Computed values

With r2SCAN+rVV10, we obtain for monoclinic Rb2U2ZrS6 in C2/m, no. 12 a m(U) of 2.39 Bohr magnetons and a m(Zr) of 0.25 Bohr magnetons.
With DFT-r2SCAN, we obtain for SrZrRuO6 in P-31c a m(Ru) of 1.13 Bohr magnetons and a m(O) of 0.06 Bohr magnetons.
With DFT-r2SCAN, we obtain for CrFe3 in Cmmm a m(Cr) of -0.61 Bohr magnetons.
Calculations on orthorhombic Ra2La4CuPtO10 in Cmmm, no. 65 with r2SCAN+U yield a m(Cu) of 0.62 Bohr magnetons.
Calculations on rhombohedral Rb3MgPa3S8 in R-3m, no. 166 with r2SCAN+rVV10 yield a m(Pa) of 1.03 Bohr magnetons.
Calculations on triclinic Eu2CuGe4O12 in P-1, no. 2 with DFT-r2SCAN yield a m(Eu) of 5.95 Bohr magnetons and a m(Cu) of 0.67 Bohr magnetons.
With DFT-r2SCAN, we obtain for Ag2Rh3O8 in C2/m a m(Ag) of 0.06 Bohr magnetons.
Calculations on monoclinic AgHg2TcF6 in P2/m, no. 10 with DFT-r2SCAN yield a m(Tc) of 1.64 Bohr magnetons.
With DFT-r2SCAN, we obtain for tetragonal Rb3AmF8 in I4/mmm, no. 139 a m(Am) of 3.81 Bohr magnetons.
Calculations on monoclinic AgRhPuO6 in C2/c, no. 15 with DFT-r2SCAN yield a m(Ag) of 0.05 Bohr magnetons and a m(Pu) of 1.32 Bohr magnetons.
Calculations on cubic HfCo4Pd in F-43m, no. 216 with DFT-r2SCAN yield a m(Hf) of -0.35 Bohr magnetons, a m(Co) of 1.83 Bohr magnetons and a m(Pd) of 0.10 Bohr magnetons.
With DFT-r2SCAN, we obtain for orthorhombic Ca2FeRhSn4 in Amm2, no. 38 a m(Fe) of 2.63 Bohr magnetons.
With DFT-r2SCAN, we obtain for cubic Ti6PtGa in Pm-3, no. 200 a m(Ti) of 0.07 Bohr magnetons.
With DFT-r2SCAN, we obtain for Y12Ni6Zn in Im-3 a m(Y) of 0.03 Bohr magnetons and a m(Ni) of 0.06 Bohr magnetons.
With DFT-r2SCAN, we obtain for rhombohedral Na3PtPu3S8 in R-3m, no. 166 a m(Pt) of 0.09 Bohr magnetons and a m(Pu) of 4.70 Bohr magnetons.
With DFT-r2SCAN, we obtain for monoclinic Cr3CoAs4 in P2/m, no. 10 a m(Co) of 0.87 Bohr magnetons.